Calculated properties

At the DFT (r2SCAN) level, BaCdOSe (P6_3mc, no. 186) (under biaxial strain of +0.75% in the (0001) plane) (remark: without LO-TO splitting) shows a top optical phonon of 510 cm-1.
At the HSE06+D3 level, boron tribromide (P6_3/m, no. 176) (at 1 GPa) (remark: without LO-TO splitting) shows a top optical phonon of 818 cm-1.
At the DFT (LDA) level, fluorite-type nickel disilicide (+2.25% (110) biaxial strain, out-of-plane dimension fixed) (remark: without LO-TO splitting) shows a top optical phonon of 327 cm-1.
According to DFT (r2SCAN), PbMgZn2Se2Te2 (Cm, no. 8) (remark: without LO-TO splitting) has a top optical phonon of 260 cm-1.
According to DFT (PBEsol), ordered Mg0.5Cd0.5Mn2Te3 (P3m1, no. 156) (remark: not the ground state; without LO-TO splitting) has a top optical phonon of 264 cm-1.
At the Stillinger-Weber (force field) level, HgZn3STe3 (Amm2) (remark: without LO-TO splitting) shows a top optical phonon of 404 cm-1.
According to SevenNet-0 (machine-learned potential), Pt2RhZn (Pmm2) (remark: without LO-TO splitting) has a top optical phonon of 179 cm-1.
At the DFT (r2SCAN) level, In5N2PAs2 (R3m, no. 160) (+2.4% (0001) biaxial strain, out-of-plane dimension fixed) (remark: without LO-TO splitting) shows a top optical phonon of 514 cm-1.